According to r2SCAN+rVV10, ZrSiSe4 (space group P2/m) has a volume of 25.8 A^3/atom.

According to r2SCAN+U, vanadium monoxide (VO) (space group #63) has a spin-spiral energy gain over the lowest collinear state of 0.0 meV per magnetic atom, a spin-spiral rotation angle per unit length of 0 ° per nm, a departure from collinearity between the closest mutually rotated neighbouring moments in the spiral of 0.00 ° and a relative reduction in the energy cost of a spin twist due to competing magnetic couplings of 70 %.

At the r2SCAN+rVV10 level, Ni<sub>2</sub>O(SO<sub>4</sub>)<sub>2</sub>·9H<sub>2</sub>O (space group #1) shows a volume of 8.3 A^3/atom.

According to r2SCAN meta-GGA, YSc<sub>2</sub>Ge (space group #62) has a formation energy per atom of -0.58 eV atom⁻¹.

According to r2SCAN+U+rVV10, Mn<sub>2</sub>Sn<sub>2</sub>O<sub>5</sub> (space group #2) has a volume of 13.7 A^3/atom.

According to r2SCAN+D4, the (0001) surface of tetradymite-type Sb2Te2Se (space group R-3m) has an ionisation energy of 4.98 eV.

At the the RPA on formation and cohesion (on r2SCAN's orbitals) level, D023 zirconium trialuminide (space group #139) shows a cohesive energy in the random-phase approximation of 4.42 eV atom⁻¹.

According to r2SCAN meta-GGA, the (111) surface of Ca2TiReO6 (space group P-1) (remark: perhaps lowered by a distortion) has a surface formation energy of 1.18 J m-2.